[revPBE] WMoIrPt (space group Pmm2) (remark: doubtful: it includes the strain energy of another functional's geometry): formation enthalpy = -0.3 eV/atom
[PBEsol] Si₅CGe₄ (space group R3m), +1% strain applied along the [11̄00] axis: DOS within ~0.2 eV of E_F = 0.081 states/eV per atom, E_strain = 0.730 meV atom⁻¹, uniaxial tensile stress (negative in compression) = 1.203 GPa
[r2SCAN] LiCdAuSn (space group F4̄3m): lowest optical-branch frequency at the BZ center (negative for an imaginary mode) = 83.95 cm^-1
[PBEsol] Y2In2AlN5 (space group R-3m): computed band gap E_g = 1.4 eV